[r2SCAN] tetragonal Br1 Cu2 Gd1 I4 [I4/m, #87]: ΔHf = -0.9 eV per atom
[r2SCAN] monoclinic Li5 S4 Sb1 [P21/m, #11]: magnetic moment per atom = 0.0 μB per atom
[HSE06+D3] tetragonal vanadyl difluoride [P4mm, #99]: computed bandgap = 3.6 eV
[r²SCAN+rVV10] tetragonal Ba2 Bi1 H1 [I4/mmm, #139]: computed bandgap = 0.0 eV
[r2SCAN] orthorhombic Au3 In2 Sn4 [Imm2, #44]: magnetic moment per atom = 0.0 μB per atom
[r2SCAN] monoclinic Ni1 O6 V1 Y2 [P21/c, #14]: computed smallest valence-to-conduction band separation at the same k-point = 0.79 eV
[HSE06] triclinic Au1 I4 Li1 [P-1, #2]: computed smallest valence-to-conduction band separation at the same k-point = 1.44 eV
[r2SCAN] tetragonal Cr1 F4 Mn1 [I41md, #109]: current spin polarization along the optimal direction = 0.0 %, maximum altermagnetic spin splitting = 0.00 eV, average AM spin splitting = 0.000 eV, energy by which the lowest altermagnetic ordering is favored over its best non-AM competitor = -8.7 meV per magnetic atom
[DD-r²SCANH with spin-orbit coupling] orthorhombic H4 Li3 Rh1 [Cmcm, #63]: computed bandgap = 0.8 eV
[r2SCAN] ZrTaCo2H6 [Amm2]: energy difference ΔE = E(AFM) − E(FM) with both states in the same structure = -27.4 meV per magnetic atom, Δ(E_AFM − EFM) per +1% volumetric strain = -1.33 meV per magnetic atom, local moment size ratio mFM/m_AFM = 0.94, relative volume excess of the ferromagnetic state over the antiparallel spin state = -0.32 %
[HSE06] tetragonal Al1 B1 O4 Sr1 [I-4, #82]: computed smallest valence-to-conduction band separation at the same k-point = 6.39 eV
[r²SCAN+rVV10] RbCoO2 [I-42d]: site magnetic moment (max.) = 2.53 Bohr magnetons, volume magnetization μ0M = 0.00 T, FM stabilisation energy against the most favourable competing order = -302.5 meV per magnetic atom
[r2SCAN] MnCrF5 [C2/c]: density ρ = 3.74 g cm⁻³, energy relative to competing phases = 13 meV per atom, E_coh = 4.59 eV per atom [measured: MnCrF5 (orthorhombic): density 3.73 g/cm³ (X-ray density)]
[r2SCAN] triclinic Na1 O3 Re1 [P-1, #2]: site magnetic moment (max.) = 0.79 Bohr magnetons, volume magnetization μ0M = 0.00 T, FM stabilisation energy against the most favourable competing order = -5 meV per magnetic atom
[r2SCAN] Ba3GeSi2O9 [Cm]: magnetic moment per atom = 0.0 μB per atom
[r²SCAN+rVV10] tetragonal Ag1 Br4 Cs2 [P4/mmm, #123]: ΔHf = -1.3 eV per atom
[r2SCAN] Na3Ca2Ru2Si2 [I4/mmm]: mean atomic volume = 26 A^3/atom
[G₀W₀@r²SCAN] cubic cesium hexafluoroiodate(V) [Fm-3m, #225]: smallest direct quasiparticle gap from G0W0 on top of r2SCAN = 8.23 eV, offset of the smallest direct gap above the band gap in G0W0 starting from r2SCAN = 0.00 eV
[HSE06] tetragonal H4 K1 Mg1 Na1 [I4mm, #107]: magnetic moment per atom = 0.0 μB per atom
[r2SCAN] Rh3PdSi4 [R3]: density ρ = 8.38 g cm⁻³, energy relative to competing phases = 83 meV per atom, E_coh = 5.57 eV per atom, electronic density of states at the Fermi level N(EF) = 0.32 per eV per atom
[HSE06] orthorhombic Cu1 Li1 S1 [Cmme, #67]: computed smallest valence-to-conduction band separation at the same k-point = 3.00 eV
[the filling of voids (r²SCAN+U), in part estimated by learned potentials] monoclinic Mn1 O4 V1 [C2/c, #15], element: Li: ΔE vs. competing phases (Li-filled host) = -4 meV per atom
[rev-vdW-DF2] RbOH·H2O [Cmc21]: density ρ = 2.89 g cm⁻³, energy relative to competing phases = -47 meV per atom
[PBEsol+U+V (U and V by linear response)] rhombohedral Cu3 La4 Mo1 O12 [R3m, #160], element: Cu: largest atomic magnetic moment from PBEsol+U+V = 0.65 Bohr magnetons